1. MoP (#187), shear strain of +1.2% between the [11-20] and [0001] directions: PET-OMAD-S (machine-learned potential) lowest optical-branch frequency at the BZ center (negative for an imaginary mode) 388.6 1/cm